Computed values

PET-OMat-S (machine-learned potential) predicts that Mn6FeCoNi4 (I4/mmm) has a modulus of rigidity (Hill average) of 60.72 GPa, an aggregate Young's modulus Y (VRH) of 162.1 GPa, a maximum zone-centre vibrational frequency of the computational cell of 273.2 cm⁻¹, a mixing energy relative to Mn3FeNi2 and Mn3CoNi2 in the P4/mmm structure of 1.364 meV atom⁻¹, a Hill-averaged Poisson ratio of 0.335 and an isotropic aggregate VP of 5.616 km s⁻¹. r²SCAN predicts that AgIn2PSe2 (I-4m2) (biaxially strained by +0.5% in the (001) plane) has an E_strain of 0.249 meV atom⁻¹ and a ⟨σ∥⟩ (tension positive) of 0.290 GPa. PBE0 gives Mg6SSe2Te3 (Pm) (biaxially strained by +2.4% in the (100) plane) a theoretical direct band gap of 3.508 eV. HSE predicts that Mg2CdHgTe4 (Pm) has an average bond length from Cd to its 6 closest atoms of 3.022 Å and an average bond length from Hg to its 6 closest atoms of 3.004 Å. HSE06+D3(BJ) predicts that Bi3SbS4Te2 (Pm) (remark: doubtful: the cell and its end members may not have kept one structure) has a mixing energy relative to Bi2S2Te and Sb2S2Te in the R-3m structure of -1.965 meV atom⁻¹. GGA-PBEsol gives Ti2Mo2C3 (C2/m) (constrained to the Ti2Cr2C3 lattice) (remark: without LO-TO splitting) a highest Γ-point phonon frequency of 1025 cm⁻¹. HSE predicts that Heusler MnCo2Si (Fm-3m) (-0.5% biaxial strain in the (001) plane) has a mean density of states in a window of roughly ±0.2 eV centred on EF of 0.221 states/eV per atom, a spin polarisation in the vicinity of the Fermi level of 57.39 %, a max. atomic spin moment ms of 3.464 μ_B, an E_strain of 0.648 meV atom⁻¹ and a ⟨σ∥⟩ (tension positive) of -1.752 GPa. Measurements on unstrained MnCo2Si (Heusler, Fm-3m) find an ordered moment of 3.57 μB (for Mn). rev-vdW-DF2 predicts that Li2PbGeTe4 (I-42m) (remark: without LO-TO splitting) has a highest Γ-point phonon frequency of 335 cm⁻¹. HSE gives BaAuIn3 (I4mm) (biaxially strained by -2% in the (110) plane) (remark: without LO-TO splitting) a highest Γ-point phonon frequency of 155 cm⁻¹. vdW-DF2 gives Rh2PdZn3 (P4/mmm) a mean density of states in a window of roughly ±0.2 eV centred on EF of 0.467 states/eV per atom. GGA-PBEsol predicts that Al3BP3As (Pmm2) (biaxially strained by +1.5% in the (001) plane) has an E_strain of 3.772 meV atom⁻¹ and a ⟨σ∥⟩ (tension positive) of 2.140 GPa. GGA-PBEsol gives ZrTa2Mo6 (P-31m) a bulk modulus B of 233 GPa. spline MEAM (force field) gives hexagonal diamond Si (P63/mmc) (+2% biaxial strain in the (11-20) plane) an E_strain of 10.51 meV atom⁻¹ and a ⟨σ∥⟩ (tension positive) of 4.039 GPa. HSE06+D3(BJ) gives Mg2V2I3Br5 (Cm) (remark: not the ground state) a bulk modulus B of 24 GPa. r²SCAN predicts that cadmium metatantalate (CdTa2O6) (C2/m) (remark: without LO-TO splitting) has a highest Γ-point phonon frequency of 853 cm⁻¹. rVV10 predicts that I8Br3Cl (P1) (remark: doubtful) has an orientationally averaged effective hole mass (harmonic average) of 0.751 m_e. N12 gives Al3As2Bi (Imm2) a theoretical E_gap of 0.57 eV. PET-OMAD-S (machine-learned potential) predicts that Hf2ZrSSe5 (Cm) (remark: doubtful: it includes the strain energy of another functional's geometry) has an enthalpy of formation of -1.37 eV per atom. optB86b-vdW predicts that InAl3Bi4 (Cm) (remark: doubtful: it includes the strain energy of another functional's geometry) has an enthalpy of formation of 0.07 eV per atom. LDA predicts that In2Al4Se5S (Cm) has an electron effective mass m* of 0.30 m_e. AM05 gives Ag2BrCl (Cmmm) (remark: without LO-TO splitting) a highest Γ-point phonon frequency of 197 cm⁻¹. GGA-PBEsol gives Ta3Mo3Ge2Si (P-62m) (remark: without LO-TO splitting) a highest Γ-point phonon frequency of 464 cm⁻¹. r²SCAN gives Sb4SSe5 (C2/m) a mean density of states in a window of roughly ±0.2 eV centred on EF of 0.101 states/eV per atom. mBEEF predicts that SrCa2As2 (P-3m1) (biaxially strained by -2.4% in the (0001) plane) has an E_strain of 10.61 meV atom⁻¹ and a ⟨σ∥⟩ (tension positive) of -2.045 GPa.